Calculated properties

interstitial O near the interface of amorphous HfO2 on amorphous In3GaZn2O8, 4.3 Å into the amorphous In3GaZn2O8 from interface 2, bonded to 2 In + 2 Zn at charge +2, bonded to 3 In + 1 Zn at charge -2 / r2SCAN (remark: one site in one model; the glass itself may hold the carrier; the defect moves or rebonds away from this site; its depth differs with its charge; the same calculation in HSE06 missed its lab check) / Et − Ev (+2/+1), a-In3GaZn2O8: 0.07 eV
N on O's site near the interface of amorphous Al2O3 on amorphous In3GaZn2O8, 0.1 Å into the amorphous In3GaZn2O8 from interface 1 / HSE06 (remark: one site in one model; one charge is only metastable; the glass itself may hold the carrier; includes a wider rearrangement of the stack; an unsure charge correction; its depth differs with its charge; this method missed its lab check) / Et − Ev (+3/+2), a-In3GaZn2O8: 2.66 eV